Experiment gives TiO2 (anatase, I41/amd) an electron affinity of 3.9 eV.
Task: estimate the DFT-PBEsol result for the (110) facet of anatase (TiO2) (d_slab = 4.0 Å).
Answer: CBM depth below vacuum 4.14 eV

Task: estimate the HSE12 result for the (11-20) facet of Na2Li2CaBi2 (space group R-3m, no. 166) (d_slab = 9.9 Å).
Answer: CBM depth below vacuum 2.82 eV

Task: estimate the DFT-PBEsol result for the (110) facet of RbK2P (space group Fm-3m, no. 225) (d_slab = 11.2 Å).
Answer: CBM depth below vacuum 2.09 eV

Q: What does DFT-HSE06 give for the (001) surface of Cs2Po5 (space group C2/m) (15.9 Å film)?
A: The CBM depth below vacuum is 3.03 eV.

Task: estimate the r2SCAN+D4 result for a sheet of SrI2 (space group R-3m) (3 layers).
Answer: CBM depth below vacuum 2.58 eV

Experimentally, CuGaSe2 (I-42d) has an electron affinity of 4 eV.
Q: What does LDA+U give for the (110) facet of chalcopyrite CuGaSe2 (space group I-42d, no. 122) (d_slab = 7.9 Å)?
A: The CBM depth below vacuum is 4.38 eV.

Task: estimate the WC result for the (010) surface of ScSbTe3 (space group Pnma) (4.2 Å film).
Answer: CBM depth below vacuum 4.31 eV

Q: What does DFT-r2SCAN give for the (010) facet of Rb2CaSn2Se4 (space group C2/m, no. 12) (d_slab = 4.2 Å)?
A: The CBM depth below vacuum is 3.29 eV.